{"formula": "the reaction CH3CHC(O)CHC* → CH3CC(O)CHC* + H* on Ru(0001)", "xc": "r²SCAN+rVV10//rev-vdW-DF2", "remark": "not checked against measurements", "energy change of the surface reaction, each species adsorbed on its own [eV]": 0.23}
{"formula": "low-density amorphous InGaZnO₄ (5.53 g/cm³)", "case": "Zn atom (neighbours O at 1.89 and 1.93 Å; H at 1.68 and 1.75 Å; nearest metal Ga at 3.15 Å; 1.68 Å from the defect) at an O vacancy holding two H (charge +1; as two H on metals; the missing O was bonded to 1 Ga and 2 Zn; nearest metals Zn at 1.8 Å, Ga at 2.2 Å, Zn at 2.5 Å, Zn at 3.3 Å and Ga at 3.7 Å)", "xc": "r²SCAN", "remark": "a learned potential made the glass; the structure isn't a minimum in HSE06; the isotropic part lacks core polarization; this form is never the stable one in HSE06", "isotropic HFCC of ⁶⁷Zn [MHz]": -48.9, "⁶⁷Zn hyperfine coupling Axx (smallest-magnitude principal value) [MHz]": -38.9, "principal ⁶⁷Zn hyperfine coupling constant of intermediate magnitude [MHz]": -45.4, "⁶⁷Zn hyperfine principal value (largest in magnitude) [MHz]": -62.5}
{"formula": "Cu₃Al", "sg": "Pmmn", "case": "stoichiometric, a < b", "xc": "RPBE + transition-state theory with r²SCAN vibrations", "remark": "the same calculation in r2SCAN missed its lab check on diffusion in compounds; leaves out a mechanism that could be faster; a lower path may exist", "local Arrhenius slope −kB ∂ln D/∂(1/T) at 300 °C for net-transport, non-tracer D of whole formula units along c [eV]": 1.88, "common logarithm of the c-axis net-transport diffusivity (not the tracer value) of whole formula units in cm²/s at 100 °C": -26.5, "common logarithm of the c-axis net-transport diffusivity (not the tracer value) of whole formula units in cm²/s at 300 °C": -17.6, "common logarithm of the c-axis net-transport diffusivity (not the tracer value) of whole formula units in cm²/s at 400 °C": -15.1}
{"formula": "amorphous Al2O3 between W(110) electrodes with 6.2 more O per nm²", "case": "Al atom (bonded to 5 O at 1.80 to 1.93 Å; 3.0 Å into the amorphous Al2O3 from the electrode's outer plane) in a stack", "xc": "r²SCAN ΔSCF", "remark": "atoms' shifts narrowly missed their lab check; one small model of the interface; the stack has a lower, rebuilt form; the shift's zero is unsure by a few tenths of an eV; the frozen core made Al's shifts 12% off in test molecules", "Al 2p core-electron binding energy shift (ΔCEBE), zeroed at the mean for amorphous Al₂O₃ lying 3 to 5.5 Å from the metal [eV]": -0.55}
{"formula": "AlI* -> Al* + I* on Al/Ni-terminated NiAl (110)", "xc": "optB88-vdW//rev-vdW-DF2", "remark": "this method puts whole depositions too far uphill", "energy change of the surface reaction, each species adsorbed on its own [eV]": 0.56}
{"formula": "the gas-phase reaction SbH2(NEt2) → SbH2(NHEt) + C2H4", "xc": "transition-state theory on ωB97M(2)//PBE0-D3(BJ)", "remark": "not checked against measurements", "log10(k∞/s⁻¹) at 200 °C": -15.8, "log10(k∞/s⁻¹) at 300 °C": -10.7, "log10(k∞/s⁻¹) at 400 °C": -7.1}
{"formula": "4H-silicon carbide", "sg": "P6₃mc", "case": "Co in an interstitial position (Coᵢ), net spin moment: 1 μB for charge 0, 0 μB for charge -1", "xc": "DD-r²SCAN", "remark": "one charge is never the lowest (negative U)", "generalized coordinate change ΔQ, charge states 0/-1 [amu^½ Å]": 0.78, "ΔR_max between charge states 0 and -1 [angstrom]": 0.05}
{"formula": "tetragonal (P42/nmc) HfO2 with Gd on 6.25% of the cation sites, Sc on 6.25% of the cation sites and compensating vacancies on 3.12% of the O sites", "case": "stress-free, one quasi-random Hf28Gd2Sc2O62 cell", "xc": "r²SCAN+rVV10", "remark": "the tetragonal cell is distorted, and is tetragonal only on average", "Z*(Gd), mean [e]": 4.02, "Z*(Hf), mean [e]": 5.18, "Z*(Sc), mean [e]": 3.88, "Z*(O), mean [e]": -2.60}